DFT results

## Ru4Al3B2 [P4/mmm], free carriers (electrons)
r2SCAN with spin–orbit coupling results
remark: The undoped crystal's own electrons and holes change the coefficient by 10 μV/K or more up to 10²¹ per cm³ at 300 K, up to 10²¹ at 600 K and up to 10²¹ at 900 K, and the second set's often at heavier doping and lower temperature too. Those values, of which some even have their sign reversed, hang on the overlap, and on giving electrons and holes the same relaxation time. r2SCAN can close a real gap. HSE06 gives these bands no gap
thermopower at 300 K for a doping level of 1e+18 cm⁻³: 1 uV/K
thermopower at 300 K for a doping level of 1e+19 cm⁻³: 1 uV/K
thermopower at 300 K for a doping level of 1e+20 cm⁻³: 1 uV/K
thermopower at 300 K for a doping level of 1e+21 cm⁻³: 3 uV/K

## BaZnSi [P6_3/mmc], holes
HSE06 with spin–orbit coupling results
thermopower at 300 K for a doping level of 1e+21 cm⁻³: 2 uV/K

## C2H6Ag2N12 [C2/c], holes
r2SCAN with spin–orbit coupling results
remark: The undoped crystal's own electrons and holes change the coefficient by 10 μV/K or more up to 10¹⁸ per cm³ at 600 K and up to 10¹⁹ at 900 K, and the second set's often at heavier doping and lower temperature too. Those values hang on the gap, and on giving electrons and holes the same relaxation time. r2SCAN usually makes a gap too narrow. HSE06 gives these bands a gap of 1.70 eV
thermopower at 300 K for a doping level of 1e+21 cm⁻³: 46 uV/K

## Aurivillius-phase Bi2W2O9 [Pbcn], free carriers (electrons)
r2SCAN with spin–orbit coupling results
thermopower at 300 K for a doping level of 1e+18 cm⁻³: -576 uV/K
thermopower at 300 K for a doping level of 1e+19 cm⁻³: -378 uV/K
thermopower at 300 K for a doping level of 1e+20 cm⁻³: -181 uV/K
thermopower at 300 K for a doping level of 1e+21 cm⁻³: -45 uV/K

## Ba2Sc2O5 [P4/mmm], holes
HSE06 with spin–orbit coupling results
thermopower at 300 K for a doping level of 1e+18 cm⁻³: 593 uV/K
thermopower at 300 K for a doping level of 1e+19 cm⁻³: 395 uV/K
thermopower at 300 K for a doping level of 1e+20 cm⁻³: 203 uV/K
thermopower at 300 K for a doping level of 1e+21 cm⁻³: 80 uV/K

## CdS [P63mc], holes
HSE06 with spin–orbit coupling results
thermopower at 300 K for a doping level of 1e+18 cm⁻³: 558 uV/K
thermopower at 300 K for a doping level of 1e+19 cm⁻³: 362 uV/K
thermopower at 300 K for a doping level of 1e+20 cm⁻³: 182 uV/K
thermopower at 300 K for a doping level of 1e+21 cm⁻³: 63 uV/K

## Zr3AlC2 MAX phase, free carriers (electrons)
HSE06 with spin–orbit coupling results
thermopower at 300 K for a doping level of 1e+18 cm⁻³: 4 uV/K
thermopower at 300 K for a doping level of 1e+19 cm⁻³: 4 uV/K
thermopower at 300 K for a doping level of 1e+20 cm⁻³: 4 uV/K
thermopower at 300 K for a doping level of 1e+21 cm⁻³: 4 uV/K

## SrIn2Se2S2 [Cccm], free carriers (electrons)
r2SCAN with spin–orbit coupling results
thermopower at 300 K for a doping level of 1e+21 cm⁻³: -31 uV/K

## ScSnSe3 [Cmc21], holes
r2SCAN with spin–orbit coupling results
remark: The undoped crystal's own electrons and holes change the coefficient by 10 μV/K or more up to 10²¹ per cm³ at 300 K, up to 10²¹ at 600 K and up to 10²¹ at 900 K, and the second set's often at heavier doping and lower temperature too. Those values, of which some even have their sign reversed, hang on the overlap, and on giving electrons and holes the same relaxation time. r2SCAN can close a real gap. HSE06 gives these bands no gap
thermopower at 300 K for a doping level of 1e+20 cm⁻³: 2 uV/K

## LaAgTeS [R-3m], free carriers (electrons)
HSE06 with spin–orbit coupling results
thermopower at 300 K for a doping level of 1e+18 cm⁻³: -581 uV/K
thermopower at 300 K for a doping level of 1e+19 cm⁻³: -383 uV/K
thermopower at 300 K for a doping level of 1e+20 cm⁻³: -188 uV/K
thermopower at 300 K for a doping level of 1e+21 cm⁻³: -59 uV/K

## ordered GaSe0.75S0.25 [P6_3mc], holes
r2SCAN with spin–orbit coupling results
thermopower at 300 K for a doping level of 1e+19 cm⁻³: 262 uV/K
thermopower at 300 K for a doping level of 1e+21 cm⁻³: 20 uV/K

## Ba2LuBiO6 [R-3], holes
HSE06 with spin–orbit coupling results
thermopower at 300 K for a doping level of 1e+18 cm⁻³: 701 uV/K
thermopower at 300 K for a doping level of 1e+19 cm⁻³: 503 uV/K
thermopower at 300 K for a doping level of 1e+20 cm⁻³: 311 uV/K
thermopower at 300 K for a doping level of 1e+21 cm⁻³: 143 uV/K

## BaAuSe3 [P2_1/m], holes
HSE06 with spin–orbit coupling results
thermopower at 300 K for a doping level of 1e+18 cm⁻³: 0 uV/K
thermopower at 300 K for a doping level of 1e+19 cm⁻³: 0 uV/K
thermopower at 300 K for a doping level of 1e+20 cm⁻³: 0 uV/K
thermopower at 300 K for a doping level of 1e+21 cm⁻³: -4 uV/K

## Zr2TlC [P63/mmc], holes
HSE06 with spin–orbit coupling results
thermopower at 300 K for a doping level of 1e+18 cm⁻³: 7 uV/K
thermopower at 300 K for a doping level of 1e+19 cm⁻³: 7 uV/K
thermopower at 300 K for a doping level of 1e+20 cm⁻³: 7 uV/K

## Mg3PtO2(BO3)2 [C2/m], holes
HSE06 with spin–orbit coupling results
thermopower at 300 K for a doping level of 1e+18 cm⁻³: 667 uV/K
thermopower at 300 K for a doping level of 1e+19 cm⁻³: 471 uV/K
thermopower at 300 K for a doping level of 1e+20 cm⁻³: 289 uV/K
thermopower at 300 K for a doping level of 1e+21 cm⁻³: 142 uV/K

## YNbN2 [P63/mmc], electrons
r2SCAN with spin–orbit coupling results
remark: The undoped crystal's own electrons and holes change the coefficient by 10 μV/K or more up to 10¹⁹ per cm³ at 300 K, up to 10¹⁹ at 600 K and up to 10²⁰ at 900 K, and the second set's often at heavier doping and lower temperature too. Those values, of which some even have their sign reversed, hang on the gap, and on giving electrons and holes the same relaxation time. r2SCAN usually makes a gap too narrow. HSE06 gives these bands a gap of 0.35 eV
thermopower at 300 K for a doping level of 1e+18 cm⁻³: -5 uV/K

## stannite Cu2ZnSnSe4, holes
HSE06 with spin–orbit coupling results
thermopower at 300 K for a doping level of 1e+18 cm⁻³: 482 uV/K
thermopower at 300 K for a doping level of 1e+19 cm⁻³: 290 uV/K
thermopower at 300 K for a doping level of 1e+20 cm⁻³: 130 uV/K
thermopower at 300 K for a doping level of 1e+21 cm⁻³: 54 uV/K

## NaBC6H3F5 [P2_1], free carriers (electrons)
HSE06 with spin–orbit coupling results
thermopower at 300 K for a doping level of 1e+21 cm⁻³: -11 uV/K

## Sb4SiTe7 [P-3m1], free carriers (electrons)
HSE06 with spin–orbit coupling results
thermopower at 300 K for a doping level of 1e+21 cm⁻³: -46 uV/K

## Sr5Ta4O15 [P-3c1], electrons
HSE06 with spin–orbit coupling results
thermopower at 300 K for a doping level of 1e+18 cm⁻³: -534 uV/K
thermopower at 300 K for a doping level of 1e+19 cm⁻³: -336 uV/K
thermopower at 300 K for a doping level of 1e+20 cm⁻³: -148 uV/K
thermopower at 300 K for a doping level of 1e+21 cm⁻³: -78 uV/K

## CaTeO4 [Pbcn], free carriers (electrons)
r2SCAN with spin–orbit coupling results
thermopower at 300 K for a doping level of 1e+21 cm⁻³: -18 uV/K

## CaBi2Te4 [R-3m], holes
HSE06 with spin–orbit coupling results
thermopower at 300 K for a doping level of 1e+21 cm⁻³: 17 uV/K

## Yb3PbO [Pm-3m], holes
HSE06 with spin–orbit coupling results
thermopower at 300 K for a doping level of 1e+18 cm⁻³: 122 uV/K
thermopower at 300 K for a doping level of 1e+19 cm⁻³: 244 uV/K
thermopower at 300 K for a doping level of 1e+20 cm⁻³: 85 uV/K
thermopower at 300 K for a doping level of 1e+21 cm⁻³: 10 uV/K

## Zr2NiP2 [P63/mmc], holes
HSE06 with spin–orbit coupling results
thermopower at 300 K for a doping level of 1e+19 cm⁻³: -7 uV/K